DFT results

At the harmonic transition-state theory on rev-vdW-DF2 level, the reaction Rh(CH2CHCH2)(CO)2* → Rh(CH2CCH2)(CO)2* + H* on Si-terminated MnP-type RhSi(011) (axes b < a < c) precovered with 3.8 N(CH3)2 per nm² (surface cell area 1.58 nm²) (remark: this method missed its lab check on clean surfaces' barriers; the barrier may be too low, as DFT didn't follow the whole path; may be too fast, as any rise to the separated fragments isn't counted) shows a log10 of the forward rate constant in s⁻¹ (200 °C) of -3.3, a log10 of the forward rate constant in s⁻¹ (300 °C) of -0.3, a log10 of the forward rate constant in s⁻¹ (400 °C) of 1.8 and a log10 of the reaction probability per collision from the gas (300 °C, if the layer doesn't block it) of -2.8.
At the ωB97X-D3(BJ) level, the transition state of the gas-phase ligand exchange AlH(CH3)2 + SnCl4 → AlH(CH3)Cl + Sn(CH3)Cl3 (singlet path) shows a Al-C distance (breaking bond) of 2.00 Å, a Al-C Mayer bond order (breaking bond) of 0.87, a Sn-Cl distance (breaking bond) of 2.35 Å, a Sn-Cl Mayer bond order (breaking bond) of 0.79, a Al-Cl distance (forming bond) of 2.45 Å and a Al-Cl Mayer bond order (forming bond) of 0.40.
According to r2SCAN, a phosphorus–fluorine defect pair (P_N–F_i) in Ga1 N1 (charge +1, Cs symmetry, local vibrational mode: the 4th highest of 4, shared by the defect's F and P, in a phonon gap) has a share of the mode's kinetic energy (on the defect's F) of 0.44, a share of the mode's kinetic energy (on the defect's P) of 0.25, a share of the mode's kinetic energy (on a Ga 1.94 Å from the defect's F) of 0.17, a share of the mode's kinetic energy (on a Ga 2.22 Å from the defect's P) of 0.03, a share of the mode's kinetic energy (on a Ga 2.21 Å from the defect's P) of 0.03 and an angle of the motion from the c axis (for the defect's F) of 49 degrees.
According to HSE06 + transition-state theory with r2SCAN prefactors, interstitial H in a non-crystalline In-Ga-Mg mixed oxide (In:Ga:Mg = 1:1:1 by moles of metal) (average over samples) (remark: a learned potential made the glass; the activation energy is too high, to judge by measurements on In-Ga-Zn oxides) has a log10 of the defect's diffusivity in cm²/s (charge +1, at 100 °C) of -19.8, a log10 of the defect's diffusivity in cm²/s (charge +1, at 200 °C) of -15.8, a log10 of the defect's diffusivity in cm²/s (charge +1, at 300 °C) of -13.2 and a log10 of the defect's diffusivity in cm²/s (charge +1, at 400 °C) of -11.4.